Calculations on tetragonal MnCo3Ga4 [P4/mmm] with r²SCAN yield a largest local moment of 3.20 Bohr magnetons, a saturation magnetic polarisation Js of 0.25 T, an unsigned degree of spin polarisation at EF of 17 % and an energy of the lowest non-ferromagnetic order relative to the ferromagnetic state of 36 meV per magnetic atom.

With r²SCAN, we obtain for monoclinic Ca2Pt2Ge [C2/c] a shear elastic modulus of 38 GPa and an E-modulus of 100 GPa.

With r²SCAN, we obtain for K2NiF4-type Ba2ZrO4 a density ρ of 5.97 g/cm^3 and an energy above the convex hull of competing phases of -10 meV/atom.

Calculations on a (411)-oriented tetragonal IrAu8 surface [I4/mmm] with r²SCAN yield a vacuum work function of 5.24 eV.

With HSE06, with r²SCAN's spin-orbit correction, we obtain for tetragonal CdBe4Te5 [I-4m2] a calculated absorber band gap in the cell of 2.23 eV.

With r²SCAN+U, we obtain for triclinic NiV2O6 (nickel metavanadate) [P-1] a shear elastic modulus of 61.1 GPa and an E-modulus of 154 GPa.

Calculations on orthorhombic Mn3Co [Cmcm] with r²SCAN with spin-orbit coupling in second variation yield an orbital moment mL of the most magnetic atom calculated with r²SCAN of 0.005 Bohr magnetons.

With r²SCAN+rVV10, we obtain for ScAlTe3 [Cmc21] a formation enthalpy of -0.98 eV/atom.

Calculations on tetragonal Fe7Ni5 [P4/mmm] with r²SCAN yield a net magnetization of 1.93 μB/atom.

With r²SCAN+rVV10, we obtain for orthorhombic TiRhAs [Pnma] a net magnetization of 0.00 μB/atom.

With the RPA on a reaction (on r²SCAN's orbitals), we obtain for orthorhombic La2Ru [Pnma] an energy to precipitate solid elemental lanthanum in the random-phase approximation of 0.16 eV per La atom.

With HSE, we obtain for elpasolite-type Cs2AgInF6 a calculated direct gap Eg^dir of 4.09 eV.